compound	space group	case	functional	remark	result
trigonal NbVC	P3m1, #156	(11-20) face, film thickness 4.5 Å	PBEsol	-	N(E) within ~0.2 eV of E_F 0.894 states/eV per atom
orthorhombic MoPt2	Immm, #71	(001) face, film thickness 16.5 Å	r²SCAN+rVV10	-	N(E) within ~0.2 eV of E_F 0.720 states/eV per atom
tetragonal LaMnAs	P4/nmm, #129	-	PBEsol	-	N(E) within ~0.2 eV of E_F 0.708 states/eV per atom; spin polarization P close to the Fermi level -76.64 %; G_H 26.69 GPa; VRH-averaged elastic modulus E 69.01 GPa; second-order elastic constant C11 148.1 GPa; second-order elastic constant C12 54.26 GPa
rhombohedral BiInAsSb	R3m, #160	(11-20) face, film thickness 6.2 Å	PBEsol	doubtful	N(E) within ~0.2 eV of E_F 0.509 states/eV per atom
Nb3W	Fm-3m	(110) surface, 6.9 Å film	PBE	-	N(E) within ~0.2 eV of E_F 1.149 states/eV per atom
hexagonal molybdenum monophosphide	-	(11-20) face, film thickness 8.0 Å	WC	-	N(E) within ~0.2 eV of E_F 0.887 states/eV per atom
orthorhombic Sc2Pt3Si2	Pbam, #55	(010) face, film thickness 8.7 Å	vdW-DF-cx	-	N(E) within ~0.2 eV of E_F 0.497 states/eV per atom
rhombohedral palladium dibromide	R-3m, #166	nanosheet, 2L	LDA (VWN)	-	N(E) within ~0.2 eV of E_F 1.792 states/eV per atom
orthorhombic Ta2MoSi6	C222, #21	(001) face, film thickness 13.1 Å	r²SCAN+rVV10	-	N(E) within ~0.2 eV of E_F 0.549 states/eV per atom
WMo	Cmmm	(010) surface, 13.4 Å film	LDA	-	N(E) within ~0.2 eV of E_F 0.704 states/eV per atom
rock-salt lanthanum monoselenide	Fm-3m, #225	(110) face, film thickness 12.7 Å	PBE	-	N(E) within ~0.2 eV of E_F 0.444 states/eV per atom
trigonal ZnFeTe2	P-3m1, #164	(11-20) face, film thickness 10.4 Å	PBE	doubtful	N(E) within ~0.2 eV of E_F 0.616 states/eV per atom